YScAl2N4 in R3m, (11-20) surface, 4.7 Å film by rev-vdW-DF2 => electron affinity 2.96 eV
(111)-oriented Cl$_{6}$ReTl$_{2}$ surface in Fm-3m, cubic, 16.9 Å thick by DFT-HSE06 (remark: not the ground state) => electron affinity 4.14 eV
(001)-oriented Cs$_{4}$O$_{4}$Ru surface in I4/m, tetragonal, 8.8 Å thick by DFT-r2SCAN (remark: not the ground state) => electron affinity 1.61 eV
MgCdI4 in P2/m, sheet, 2 layers by DFT (LDA) => electron affinity 4.13 eV
S$_{4}$Se$_{2}$Sn$_{3}$, neutral selenium-on-tin antisite (next to 5 S and 1 Se) in a sheet, 27-site supercell by DFT-PBEsol => electron affinity 5.08 eV
S$_{5}$TeZr$_{3}$ in P31m, trigonal, freestanding sheet, 3L by rVV10 (remark: doubtful) => electron affinity 5.27 eV
LaAs2 in P21/c, (001) surface, 15.2 Å film by DFT-r2SCAN => electron affinity 3.28 eV
AgZnGaS3 in Cm, (010) surface, 9.5 Å film by DFT (LDA) => electron affinity 4.38 eV
(110)-oriented AlInN$_{4}$Sc$_{2}$ surface in P4/mmm, tetragonal, 6.7 Å thick by r²SCAN+D3(BJ)-ATM => electron affinity 3.26 eV
LaSe2 in Immm, (100) surface, 4.3 Å film by SCAN => electron affinity 3.31 eV
Cd5STe4 in Cm, (010) surface, 9.0 Å film by DFT-PBEsol => electron affinity 3.94 eV
Sb2OSSe in C2/m, sheet, 2 layers by HISS+SOC => electron affinity 3.46 eV